stishovite (silica), (001) surface, 6.7 Å thick / SevenNet-0 (machine-learned potential) / surface energy: 2.68 J/m² [expt.: SiO2 (amorphous): mean surface energy 0.26 J/m² (296 K, total surface energy, anhydrous, heat of solution)]
Sr$_3$Zn$_4$Sb$_4$ (strontium zinc antimonide) (#12) / PBEsol / density of states within about 0.4 eV of the Fermi level: 0.355 states/eV per atom
AgAsIP (#25) / LDA / computed band gap: 0.00 eV
BaNiS$_2$ (barium nickel sulfide) (#129), $\mathrm{Al_{Ni}}$, doped with 12.5% aluminum / PBE / lattice constant a: 4.446 Å / lattice constant c: 8.983 Å / mean distance from the doped site to its 5 nearest neighbours: 2.372 Å / change in volume per atom: 1.737 %